{"compound": "amorphous Co50Fe21Zr17Nb12", "method": "r2SCAN", "remark": "a learned potential made the glass", "specific heat capacity in the harmonic approximation at 500 K [J/(g K)]": 0.359, "specific heat capacity in the harmonic approximation at 600 K [J/(g K)]": 0.362}
{"compound": "amorphous LaAlO3", "system": "N in an interstitial position (N_{i}), site average", "method": "HSE06", "remark": "this method missed its lab check; a learned potential made the glass", "vertical level position in the gap measured from E_V, charge change -2 to -1 [eV]": 0.78, "-2 → -1 charge transition level below the conduction band bottom, atoms fixed in the relaxed structure of charge state -2 [eV]": 4.49, "vertical level position in the gap measured from E_V, charge change -2 to -3 [eV]": 4.48, "-2 → -3 charge transition level below the conduction band bottom, atoms fixed in the relaxed structure of charge state -2 [eV]": 0.79, "vertical level position in the gap measured from E_V, charge change -3 to -2 [eV]": 1.37, "-3 → -2 charge transition level below the conduction band bottom, atoms fixed in the relaxed structure of charge state -3 [eV]": 3.89}
{"compound": "amorphous Hf17.9Sc12.8La5.8O63.6", "method": "r2SCAN+rVV10", "remark": "a learned potential made the glass", "Born effective charge averaged over Hf atoms [e]": 4.86, "Born effective charge averaged over La atoms [e]": 4.25, "Born effective charge averaged over O atoms [e]": -2.51, "Born effective charge averaged over Sc atoms [e]": 3.74}
{"compound": "amorphous germanium-arsenic-selenium (10 at.% Ge, 31 at.% As and 59 at.% Se)", "method": "r2SCAN with HSE06's shift", "remark": "a learned potential made the glass", "n(1550 nm)": 2.783}
{"compound": "amorphous SiN1.083 (ρ = 2.982 g/cm³)", "method": "r2SCAN+rVV10", "remark": "a learned potential made the glass", "minimum thermal conductivity at 300 K (Cahill-Pohl model) [W/(m K)]": 1.5, "Cahill-Pohl lower limit to the thermal conductivity at high T [W/(m K)]": 2.3, "compressional wave velocity [km s⁻¹]": 9.91, "transverse sound velocity [km s⁻¹]": 5.79}
{"compound": "amorphous Si0.493C0.338N0.169:H (29 at.% H, ρ = 2.510 g/cm³)", "method": "r2SCAN+rVV10", "remark": "a learned potential made the glass", "E [GPa]": 194.834, "bond length averaged over all bonds [Å]": 1.853, "formation energy [eV/atom]": -0.228, "mean normal stress (positive in compression) [GPa]": 0.735}
{"compound": "amorphous HfO2", "system": "Li on the Hf site (LiHf), site-averaged, E_F at the VBM, referenced to bcc Li and hcp Hf", "method": "r2SCAN", "remark": "the same calculation in HSE06 failed its lab check; a learned potential made the glass", "defect formation enthalpy in charge state -1 [eV]": 9.87, "defect formation enthalpy in charge state -2 [eV]": 11.00, "defect formation enthalpy in charge state -3 [eV]": 11.99}
{"compound": "amorphous Si0.581N0.419:H (26 at.% H, ρ = 2.495 g/cm³)", "method": "r2SCAN+rVV10", "remark": "a learned potential made the glass", "specific heat capacity in the harmonic approximation at 500 K [J/(g K)]": 1.08, "specific heat capacity in the harmonic approximation at 600 K [J/(g K)]": 1.17}
{"compound": "amorphous B57Li35Al8 oxide", "method": "r2SCAN+rVV10", "remark": "a learned potential made the glass", "compressional wave velocity [km s⁻¹]": 5.86, "transverse sound velocity [km s⁻¹]": 3.22}
{"compound": "amorphous Al17.8Lu14.7Hf6.2O61.2", "method": "r2SCAN+rVV10", "remark": "a learned potential made the glass", "specific heat capacity in the harmonic approximation at 100 K [J/(g K)]": 0.141, "specific heat capacity in the harmonic approximation at 150 K [J/(g K)]": 0.212, "specific heat capacity in the harmonic approximation at 200 K [J/(g K)]": 0.271, "specific heat capacity in the harmonic approximation at 250 K [J/(g K)]": 0.316, "specific heat capacity in the harmonic approximation at 300 K [J/(g K)]": 0.351, "specific heat capacity in the harmonic approximation at 400 K [J/(g K)]": 0.397}
{"compound": "amorphous Ta14.2Zr10.6Al7.4O67.8", "method": "r2SCAN+rVV10", "remark": "a learned potential made the glass; this method failed its lab check; its conductivities tend to be low", "κ_AF(600 K) [W/(m K)]": 0.982}
{"compound": "amorphous Si61Y39 oxide", "method": "r2SCAN+rVV10", "remark": "a learned potential made the glass", "minimum thermal conductivity at 300 K (Cahill-Pohl model) [W/(m K)]": 0.98, "Cahill-Pohl lower limit to the thermal conductivity at high T [W/(m K)]": 1.1, "compressional wave velocity [km s⁻¹]": 5.42, "transverse sound velocity [km s⁻¹]": 2.92}